## nickel monosilicide (#62), freestanding 0.67 nm (010) film, 4-atomic-layer slab, ordered H adsorption on the top side at a coverage of 3.5 × 10¹⁴ atoms/cm², conduction along [100] at 300 K
DFT (r2SCAN) results
remark: not checked against measurements
ballistic conductance per width G/W at -0.2 eV relative to the Fermi level: 3.26 G₀/nm
ballistic conductance per width G/W at -0.1 eV relative to the Fermi level: 3.79 G₀/nm
ballistic conductance per width G/W at +0.1 eV relative to the Fermi level: 4.10 G₀/nm
ballistic conductance per width G/W at +0.2 eV relative to the Fermi level: 5.01 G₀/nm

## antipolar orthorhombic (Pbca) ZrO2 with Ce on 12.5% of the cation sites, with the dopants filling adjacent cation planes in turn, normal to the polar phase's a axis, fully relaxed Zr28Ce4O64 supercell
DFT (r2SCAN) results
remark: not checked against measurements
energy difference from the polar Pca2_1 phase, E − E(Pca2_1): -5.1 meV per formula unit

## β-silicon nitride, O at an interstitial site, q = -2, defect density 1×10²⁰ cm⁻³, without phonon-carrier scattering, orientational average
PBEsol (partly with r²SCAN force constants) + T-matrix and Boltzmann transport results
remark: the same calculation in r2SCAN missed its lab check on dopants that give free carriers; the defect's scattering is probably a little low; this method makes the pure crystal's conductivity far too high
κ_lat(200 K): 135 W/(m K)
κ_lat(400 K): 69.5 W/(m K)
κ_lat(600 K): 47.8 W/(m K)

## initially bare Ru(0001), after adsorbing 5.3 Cl per nm², removal of one surface atom as RuCl4(g), 0.76 nm² cell
RPBE//r²SCAN+rVV10 results
remark: not checked against measurements; an upper bound
energy of removal at the most favourable site found, using surface ligands where any are needed: 7.74 eV

## a-InGaZnO4 model prepared by cooling at 270 K/ps, O atom (bonded to 1 In, 1 Ga and 2 Zn; 2.80 Å from the defect) at an O vacancy (charge 0; the missing O was bonded to 2 Ga and 1 Zn; nearest metals Zn at 1.6 Å, Ga at 1.8 Å, Ga at 1.8 Å, Zn at 3.2 Å and In at 3.4 Å)
HSE06 on r²SCAN geometries results
remark: such values missed their lab check; a learned potential made the glass
¹⁷O C_Q: 2.68 MHz

## 5-layer stack of BN in Ab Bc Ab Ca Ac stacking, stacking notation starts at the bottom, capitals mark anions
rev-vdW-DF2 with spin-orbit coupling results
remark: not checked against measurements
ΔV (electrostatic potential averaged over atomic sites, layer 2 − layer 1, counted from the bottom): 157.1 mV
ΔV (electrostatic potential averaged over atomic sites, layer 3 − layer 2, counted from the bottom): -134.1 mV
ΔV (electrostatic potential averaged over atomic sites, layer 4 − layer 3, counted from the bottom): -139.8 mV
ΔV (electrostatic potential averaged over atomic sites, layer 5 − layer 4, counted from the bottom): -30.8 mV

## amorphous Ta2O5 with 4.7 OH per nm², MoO2Cl2 adsorbed on a full inhibitor layer of bis(dimethylamino)dimethylsilane (bound by SiMe2(NMe2)2 + H* → SiC4H12N* + C2H7N; 3.1 per nm²), 1.27 nm² cell
rev-vdW-DF2//r²SCAN+rVV10 results
remark: not checked against measurements; one patch of a glass that a learned potential made; the slab has a lower form
molecular adsorption energy (negative if bound): -0.72 eV

## rhodium (#225), Hf_Rh at the 60° 1/2⟨110⟩ dislocation, dislocation with b = 1/2⟨110⟩ lying along ⟨110⟩ in the (111) slip plane, defect–image distance 8.0 Å along the line
DFT-PBEsol results
shortest bond length of Hf at the dislocation core: 2.63 angstrom
Löwdin charge on Hf at the dislocation core: 0.13 e
distance of the lowest-energy site from the dislocation core centre: 3.0 angstrom
ΔV/V (Voronoi) of its most favorable site in the clean core: 7.3 %

## molybdenum disilicide (#139), Ru dopant on a Mo site
DFT (r2SCAN) results
Bader charge on Ru: -0.69 e
local magnetic moment on Ru: 0.0 Bohr magnetons
relaxation volume ΔV_rel: -2.3 Å3
shortest Ru-Si interatomic distance: 2.63 angstrom
shortest Ru-Mo interatomic distance: 3.17 angstrom

## hydroxylated α-Al2O3(0001), with 15.3 bridging OH per nm², Al atom (in C3H9Al, which has no bond to the surface; bonded to 3 C) of the adsorbed product of the step O-SiMe3* + Al2Me6 → O-Al2Me5* + SiMe4 (earlier: SiMe3(NMe2) binds at O-H and loses NMe2 as HNMe2), coverage 0.73 per nm²
r²SCAN on r²SCAN+rVV10 geometries results
remark: the product may have lower forms
Q_Bader of Al (ground state): 2.27 e
Q_Bader of Al (final state, incl. core-hole charge): 2.24 e
increase in the adsorbate's Bader electron population with the core hole (an overestimate of the charge transfer): 0.08

## bare (-111)-oriented monoclinic HfO2 surface, ordered monolayer of the carboxylic acid C12H22O2 (R-COOH → RCOO* + H*, R = undec-10-enyl, H* on a surface anion), 1-molecule cell, 2.29 molecules/nm²
r²SCAN+rVV10 on rev-vdW-DF2 geometries results
remark: this kind of calculation missed its lab check; such changes were mostly too negative
ΔWF upon coating (vacuum-level offset, band bending not included): -1.35 eV

## free-standing Hf0.5Zr0.5O2 slab (parent phase: monoclinic P21/c, orientation: (011), cation layers: 7), alternating Hf/Zr atomic layers, clean surfaces
one-shot HSE06 on r²SCAN+rVV10 orbitals and geometries results
remark: not checked against measurements; the k-mesh can miss a band edge
electron affinity χ referenced to the bulk CBM on the side with the higher vacuum level: 2.01 eV
electron affinity from the bulk CBM at the surface with the lower vacuum level: 1.61 eV

## Si dangling-bond defect of the N_2O≡Si type near the interface of Si2N2O on Si(001), 3.5 Å into the amorphous Si2N2O from interface 1, total charge 0, reaction: Si• + H2O → Si-OH + H
LC-ωPBE results
remark: one path at one site in one model; the released atom ends up bonded, not free; not checked against measurements
forward energy barrier: 1.20 eV
reverse energy barrier: 1.22 eV
ΔE = E_final − E_initial: -0.02 eV

## an O vacancy near the interface of amorphous Al2O3 on amorphous In3GaZn2O8, 3.2 Å into the amorphous Al2O3 from interface 1, at a site bonded to 3 Al
HISS results
remark: one site in one model; one charge is only metastable; not converged with the cell's size; a lower structure may be missing; the same calculation in HSE06 missed its lab check
Et − Ev (+2/+1), a-In3GaZn2O8: 5.07 eV
Et − Ev (+2/0), a-In3GaZn2O8: 4.19 eV

## an O vacancy with added H near the interface of amorphous Al2O3 on bixbyite In2O3(001), 5.2 Å into the amorphous Al2O3 from interface 1
DFT (r2SCAN) results
remark: one site in one model; a nearby site is lower; a lower state of another sort isn't counted; a lower structure may be missing; the passivant doesn't stay bonded at the defect; binding against interstitial H probably comes from the glass's unlike sites, not an attraction; includes a wider rearrangement of the stack; not checked against measurements
binding energy (positive if bound) relative to interstitial H 4.9 Å into the amorphous Al2O3 (Fermi level at mid-gap of bixbyite In2O3): 3.71 eV

## interstitial O near the interface of amorphous HfO2 on amorphous InGaZn4O7, 1.9 Å into the amorphous HfO2 from interface 1, bonded to 2 Hf + 1 O at charge +2, bonded to 4 Hf at charge -2
HISS results
remark: one site in one model; a metastable level in HSE06; the same calculation in HSE06 missed its lab check
Et − Ev (-1/-2), a-InGaZn4O7: 1.92 eV